Computed values

compound & space group & system & functional & remark & volume [Å³/atom] \\
\hline
Te2Se & R3m & at 1 GPa & PET-MAD-S 1.6+D3(BJ) (machine-learned potential) & - & 30 \\
rhombohedral Lu2YAlO6 & R-3, #148 & - & SevenNet-0 (machine-learned potential) & - & 13 \\
monoclinic Mn3IrRhTe8 & Cm, #8 & at 4 GPa & HSE06 & doubtful: it relaxed to a cell whose proportions differ from the given one's by over 8% & 24 \\
monoclinic Ca3MgSi6 & Pm, #6 & - & PBEsol & - & 24 \\